Computed values

DFT-r2SCAN predicts that Ge5Si (Pbam, orthorhombic) (carriers: electrons, per-atom: 0.1) has a r2SCAN superconducting T_c for n-type doping of 0.1 electrons/atom of 3.7 K, an anisotropic T_c at a doping of 0.1 electrons per atom (r2SCAN) of 3.7 K and an ω_log (r2SCAN, electron doping of 0.1 e/atom) of 10.7 meV. DFT-r2SCAN gives Ge7Si (P63mc) (carriers: electrons, per-atom: 0.1) a r2SCAN superconducting T_c for n-type doping of 0.1 electrons/atom of 1.1 K, an anisotropic T_c at a doping of 0.1 electrons per atom (r2SCAN) of 1.1 K, a r2SCAN λ_ep at 0.1 e⁻/atom doping of 0.48 and an ω_log (r2SCAN, electron doping of 0.1 e/atom) of 12.3 meV. DFT-r2SCAN gives chalcopyrite BeGeAs2 (carriers: electrons, per-atom: 0.1) a r2SCAN superconducting T_c for n-type doping of 0.1 electrons/atom of 11.0 K, an anisotropic T_c at a doping of 0.1 electrons per atom (r2SCAN) of 11.3 K, a r2SCAN λ_ep at 0.1 e⁻/atom doping of 1.03 and an ω_log (r2SCAN, electron doping of 0.1 e/atom) of 13.1 meV. DFT-r2SCAN gives HfZr5N8 (R-3m, rhombohedral) (carriers: electrons, per-atom: 0.1) a r2SCAN superconducting T_c for n-type doping of 0.1 electrons/atom of 11.1 K, an anisotropic T_c at a doping of 0.1 electrons per atom (r2SCAN) of 16.1 K, a r2SCAN λ_ep at 0.1 e⁻/atom doping of 0.65 and an ω_log (r2SCAN, electron doping of 0.1 e/atom) of 36.7 meV. DFT-r2SCAN predicts that SmInS3 (Pnma) (carriers: electrons, per-atom: 0.1) has a r2SCAN superconducting T_c for n-type doping of 0.1 electrons/atom of 4.6 K, an anisotropic T_c at a doping of 0.1 electrons per atom (r2SCAN) of 4.8 K, a r2SCAN λ_ep at 0.1 e⁻/atom doping of 0.62 and an ω_log (r2SCAN, electron doping of 0.1 e/atom) of 17.5 meV. DFT-r2SCAN predicts that GeO2 (I-43m) (carriers: electrons, per-atom: 0.1) has a r2SCAN superconducting T_c for n-type doping of 0.1 electrons/atom of 0.0 K, an anisotropic T_c at a doping of 0.1 electrons per atom (r2SCAN) of 0.0 K, a r2SCAN λ_ep at 0.1 e⁻/atom doping of 0.28 and an ω_log (r2SCAN, electron doping of 0.1 e/atom) of 21.8 meV. DFT-r2SCAN predicts that NaLiTe (P4/nmm, tetragonal) (carriers: electrons, per-atom: 0.1) has a r2SCAN superconducting T_c for n-type doping of 0.1 electrons/atom of 5.0 K, an anisotropic T_c at a doping of 0.1 electrons per atom (r2SCAN) of 5.5 K, a r2SCAN λ_ep at 0.1 e⁻/atom doping of 0.75 and an ω_log (r2SCAN, electron doping of 0.1 e/atom) of 11.9 meV. DFT-r2SCAN gives In2Se3 (R-3m, rhombohedral) (carriers: electrons, per-atom: 0.1) a r2SCAN superconducting T_c for n-type doping of 0.1 electrons/atom of 0.0 K, an anisotropic T_c at a doping of 0.1 electrons per atom (r2SCAN) of 0.0 K, a r2SCAN λ_ep at 0.1 e⁻/atom doping of 0.30 and an ω_log (r2SCAN, electron doping of 0.1 e/atom) of 12.4 meV. DFT-r2SCAN predicts that CdGa2SiAs4 (I-42m, tetragonal) (carriers: electrons, per-atom: 0.1) has a r2SCAN superconducting T_c for n-type doping of 0.1 electrons/atom of 6.7 K, an anisotropic T_c at a doping of 0.1 electrons per atom (r2SCAN) of 6.9 K, a r2SCAN λ_ep at 0.1 e⁻/atom doping of 1.06 and an ω_log (r2SCAN, electron doping of 0.1 e/atom) of 7.5 meV. DFT-r2SCAN predicts that MgZnGe2As4 (I-4, tetragonal) (carriers: electrons, per-atom: 0.1) has a r2SCAN superconducting T_c for n-type doping of 0.1 electrons/atom of 12.5 K, an anisotropic T_c at a doping of 0.1 electrons per atom (r2SCAN) of 12.9 K, a r2SCAN λ_ep at 0.1 e⁻/atom doping of 2.10 and an ω_log (r2SCAN, electron doping of 0.1 e/atom) of 5.7 meV. DFT-r2SCAN gives HfZr2N4 (Fd-3m) (carriers: electrons, per-atom: 0.1) a r2SCAN superconducting T_c for n-type doping of 0.1 electrons/atom of 11.4 K, an anisotropic T_c at a doping of 0.1 electrons per atom (r2SCAN) of 20.6 K, a r2SCAN λ_ep at 0.1 e⁻/atom doping of 0.66 and an ω_log (r2SCAN, electron doping of 0.1 e/atom) of 35.8 meV. DFT-r2SCAN predicts that zinc blende GeSi (carriers: electrons, per-atom: 0.1) has a r2SCAN superconducting T_c for n-type doping of 0.1 electrons/atom of 0.4 K, an anisotropic T_c at a doping of 0.1 electrons per atom (r2SCAN) of 0.4 K, a r2SCAN λ_ep at 0.1 e⁻/atom doping of 0.36 and an ω_log (r2SCAN, electron doping of 0.1 e/atom) of 19.5 meV. DFT-r2SCAN gives SiSe2 (Ibam, orthorhombic) (carriers: electrons, per-atom: 0.1) a r2SCAN superconducting T_c for n-type doping of 0.1 electrons/atom of 13.5 K, an anisotropic T_c at a doping of 0.1 electrons per atom (r2SCAN) of 15.0 K, a r2SCAN λ_ep at 0.1 e⁻/atom doping of 1.24 and an ω_log (r2SCAN, electron doping of 0.1 e/atom) of 11.8 meV.